DFT results

With GGA-PBE, we obtain for CaMgF4 (I41md, no. 109) a highest Gamma-point phonon wavenumber of the calculated cell of 477.1 cm-1 and a formation energy referenced to the P42/mnm phases of MgF2 and CaF2 of 32.11 meV atom⁻¹.
With r²SCAN, we obtain for Ca2ZrTiO6 (Fm-3m, no. 225) a highest Gamma-point phonon wavenumber of the calculated cell of 898.5 cm-1.
With Stillinger-Weber (force field), we obtain for ordered Cd0.5Hg0.5Te (P-4m2, no. 115) a highest Gamma-point phonon wavenumber of the calculated cell of 193.6 cm-1 and a formation energy referenced to the F-43m phases of CdTe and HgTe of 0.02 meV atom⁻¹.
Calculations on CsKAgInBr6 (F-43m) with r²SCAN yield a highest Gamma-point phonon wavenumber of the calculated cell of 180.4 cm-1.
With LDA, we obtain for ordered Hf0.5Ti0.5O2 (I-4m2, no. 119) a highest Gamma-point phonon wavenumber of the calculated cell of 875.9 cm-1.
With SevenNet-0 (machine-learned potential), we obtain for Sc2AlInSi4O14 (C2) a highest Gamma-point phonon wavenumber of the calculated cell of 1095 cm-1 and a formation energy referenced to the C2 phases of ScInSi2O7 and ScAlSi2O7 of 12.67 meV atom⁻¹.
Calculations on Mg4Sn3SiN8 (P3m1) with GGA-PBEsol yield a highest Gamma-point phonon wavenumber of the calculated cell of 931.3 cm-1 and a formation energy referenced to the P3m1 phases of MgSiN2 and MgSnN2 of -5.787 meV atom⁻¹.
With GGA-PBEsol, we obtain for Sr4HfZrTi2O12 (Pmm2, no. 25) a highest Gamma-point phonon wavenumber of the calculated cell of 882.7 cm-1.
Calculations on diamond cubic Si (Fd-3m) with MACE-MPA-0 (machine-learned potential) yield a highest Gamma-point phonon wavenumber of the calculated cell of 423.1 cm-1.
With PBE+D4, we obtain for an atomically thin sheet of Al2BN3 a highest Gamma-point phonon wavenumber of the calculated cell of 1129 cm-1.
With PET-OMAD-S (machine-learned potential), we obtain for SnPb3Se4 (Pm-3m, no. 221) a highest Gamma-point phonon wavenumber of the calculated cell of 83.70 cm-1.
Calculations on HfZrSi2SeS (P4mm) with GGA-PBE yield a highest Gamma-point phonon wavenumber of the calculated cell of 409.3 cm-1.
Calculations on ilmenite NaSbO3 (R-3) with GGA-PBE yield a highest Gamma-point phonon wavenumber of the calculated cell of 620.7 cm-1.
With GGA-PBEsol, we obtain for ZnSe (Fm-3m) a highest Gamma-point phonon wavenumber of the calculated cell of 170.6 cm-1.
With SevenNet-l3i5+D3(BJ) (machine-learned potential), we obtain for Ag4SO (P-43m, no. 215) a highest Gamma-point phonon wavenumber of the calculated cell of 446.0 cm-1 and a formation energy referenced to the Pn-3m phases of Ag2O and Ag2S of 40.77 meV atom⁻¹.
With GGA-PBEsol, we obtain for AlGaZnO4 (Imma, no. 74) a highest Gamma-point phonon wavenumber of the calculated cell of 715.5 cm-1.
With GGA-PBE, we obtain for rock-salt SnS (Fm-3m) a highest Gamma-point phonon wavenumber of the calculated cell of 106.6 cm-1.
With MACE-MPA-0 (machine-learned potential), we obtain for K3LiNb4O12 (R3m) a highest Gamma-point phonon wavenumber of the calculated cell of 868.4 cm-1 and a formation energy referenced to the R3c phases of LiNbO3 and KNbO3 of 26.44 meV atom⁻¹.
Calculations on AlSb (I-4m2, no. 119) with GGA-PBE yield a highest Gamma-point phonon wavenumber of the calculated cell of 328.1 cm-1.
Calculations on Sn3PbSe4 (Pm-3m, no. 221) with AM05 yield a highest Gamma-point phonon wavenumber of the calculated cell of 105.0 cm-1 and a formation energy referenced to the Fm-3m phases of PbSe and SnSe of 6.109 meV atom⁻¹.
Calculations on Ge2BiSbTe4Se (Cm, no. 8) with SevenNet-0 (machine-learned potential) yield a highest Gamma-point phonon wavenumber of the calculated cell of 155.7 cm-1.
With GGA-PBEsol, we obtain for TiSi3O8 (P-4, no. 81) a highest Gamma-point phonon wavenumber of the calculated cell of 1161 cm-1 and a formation energy referenced to the I-42d phases of SiO2 and TiO2 of 17.45 meV atom⁻¹.
Calculations on Zn2CdSn3O6 (Cm, no. 8) with SevenNet-l3i5+D3(BJ) (machine-learned potential) yield a highest Gamma-point phonon wavenumber of the calculated cell of 525.6 cm-1 and a formation energy referenced to the Cm phases of CdSnO2 and ZnSnO2 of 3.507 meV atom⁻¹.
With MACE-MPA-0+D3(BJ) (machine-learned potential), we obtain for Na2LiN3C3O3 (Cm, no. 8) a highest Gamma-point phonon wavenumber of the calculated cell of 2256 cm-1.
Calculations on Na3SbO4 (P2/c, no. 13) with GGA-PBE yield a highest Gamma-point phonon wavenumber of the calculated cell of 627.9 cm-1.
With PET-OMat-S (machine-learned potential), we obtain for Ge4Bi3SbTe10 (Pm, no. 6) a highest Gamma-point phonon wavenumber of the calculated cell of 169.9 cm-1 and a formation energy referenced to the Cm phases of Ge2Sb2Te5 and Ge2Bi2Te5 of 0.788 meV atom⁻¹.
With MACE-MPA-0 (machine-learned potential), we obtain for B2 CsCl a highest Gamma-point phonon wavenumber of the calculated cell of 109.0 cm-1.
Calculations on SrCaBa2Zr4O12 (I4/mmm, no. 139) with MACE-MPA-0 (machine-learned potential) yield a highest Gamma-point phonon wavenumber of the calculated cell of 790.3 cm-1.
Calculations on Sr2HfZrO6 (R3m) with SevenNet-0 (machine-learned potential) yield a highest Gamma-point phonon wavenumber of the calculated cell of 828.2 cm-1.
With r²SCAN, we obtain for B1 AgBr a highest Gamma-point phonon wavenumber of the calculated cell of 129.6 cm-1.
With r²SCAN, we obtain for ordered Al0.75In0.25N (Pmmm, no. 47) a highest Gamma-point phonon wavenumber of the calculated cell of 756.9 cm-1.
Calculations on γ-Ge3N4 (Fd-3m, no. 227) with GGA-PBEsol yield a highest Gamma-point phonon wavenumber of the calculated cell of 825.4 cm-1.